Mo3WTaP5 [No. 156], point defect C_{P} (site 4 of 5), sublattice concentration 1/20 by LAK -> density of states within about 0.4 eV of the Fermi energy 0.350 states/eV per atom
MoSeTe [No. 164], point defect Te_{Se}^×, (0001) biaxial strain ε = +1.2% (indexed on the ordered crystal's axes), 24 atoms per cell, elemental reference states by PET-OMat-S (machine-learned potential) (remark: doubtful: it includes the strain energy of another functional's geometry) -> E_f 0.55 eV
AuCuSn2, (10-10) film, about 8 Å thick by PW91 -> density of states within about 0.2 eV of the Fermi energy 0.602 states/eV per atom
zinc-blende HfC [No. 216], (110)-oriented surface, slab thickness = 3.5 Å by GGA-PBEsol -> surface formation energy 2.10 J/m2; vs lab value: HfC (phase not stated): mean surface energy = 2.13 J/m² (1723 K, multiphase equilibrium)
Ga2AlAs3 [P3m1], (11-20) surface, 6.0 Å film by CHGNet 0.3.0 (machine-learned potential) -> surface formation energy 0.34 J/m2
Ge2Sb2Se5 [P-3m1] by r2SCAN+rVV10 -> a 3.997 Å, c 16.20 Å, density 5.807 g/cm3, average distance from each atom to its closest neighbor 2.790 Å, mean spacing of neighbouring layers 16.20 Å
InScN2 [No. 12] by GGA-PBE (remark: without LO-TO splitting) -> ω_max(Γ) 566 cm⁻¹
Ti2MnMgO6 [No. 146], point defect Ti_{Mn}^×, 40-atom host supercell by DFT-LDA -> total magnetization of the cell 17 μB, largest atomic spin magnetic moment 4.583 μB
Ru3Mo [No. 194], (0001)-oriented surface, slab thickness = 6.5 Å by GGA-PBE (remark: doubtful: it includes the strain energy of another functional's geometry) -> surface formation energy 2.47 J/m2
Al2BaP2 [No. 194], (11-20)-oriented surface, slab thickness = 7.9 Å by GGA-PBE -> ionization energy 3.21 eV
InAs, (110)-oriented slab, roughly 11 angstroms thick by GGA-PBEsol -> ionization energy 4.86 eV
TaNb3Se8 [P2/m], V substituting for Nb (site 1 of 2), 1 in 6 by GGA-PBEsol -> substitutional energy 0.25 eV